Simulation summary

1. Ga<sub>2</sub>In<sub>3</sub>P<sub>4</sub>As in #160, (11-20) surface plane, 8.2 Å slab: GGA-PBEsol electron affinity χ 3.8 eV
2. GaAl<sub>2</sub>InAs<sub>3</sub>Sb in #8, (010) surface plane, 4.2 Å slab: r²SCAN electron affinity χ 3.6 eV
3. anti-CdCl2-type Cs<sub>2</sub>O in #166, (11-20) surface plane, 14.4 Å slab: r²SCAN electron affinity χ 1.0 eV [experiment: Cs2O (R-3m): electron affinity = 0.6 eV (n-type)]
4. SrSbSe<sub>3</sub> in #148, nanosheet, 2 layers thick: PBE+rVV10L electron affinity χ 4.7 eV
5. YZnPO in R-3m, (11-20) surface, 5.8 Å film: GGA-PBE electron affinity χ 2.8 eV
6. rock-salt ScN in Fm-3m, (001) surface, 13.5 Å film: r²SCAN electron affinity χ 3.4 eV
7. zinc-blende MgSe in F-43m, (110) surface, 6.3 Å film: GGA-PBE electron affinity χ 3.3 eV
8. AgTaS3 in Cmcm, (110) surface, 9.9 Å film: rev-vdW-DF2 electron affinity χ 5.5 eV
9. β-Si3N4 in P63/m, (0001) surface, 5.8 Å film: HSE06@PBE electron affinity χ 3.3 eV [experiment: Si3N4 (amorphous): electron affinity = 2.1 eV]
10. MgCd<sub>2</sub>S<sub>3</sub> in #156, (11-20) surface plane, 6.1 Å slab: GGA-PBEsol electron affinity χ 3.8 eV
11. LaAgO2 in P63/mmc, (11-20) surface, 3.8 Å film: PBE+D3(BJ) electron affinity χ 1.6 eV
12. Al<sub>2</sub>S<sub>3</sub> in #167, (10-11) surface plane, 5.0 Å slab: GGA-PBE electron affinity χ 4.2 eV
13. thortveitite-type Y<sub>2</sub>Si<sub>2</sub>O<sub>7</sub>, (110) surface plane, 5.4 Å slab: r2SCAN+rVV10 electron affinity χ 2.1 eV
14. antifluorite PtK<sub>2</sub>Br<sub>6</sub>, (111) surface plane, 6.1 Å slab: HSE06@PBE electron affinity χ 4.5 eV
15. t-HfO<sub>2</sub>, (100) surface plane, 3.6 Å slab: GGA-PBE electron affinity χ 2.2 eV [experiment: HfO2 (phase not stated): electron affinity = 2.7 eV]
16. BN in Fmm2, sheet, 4 layers: r²SCAN electron affinity χ 1.7 eV [experiment: BN (cubic, F-43m): electron affinity = -0.3 eV]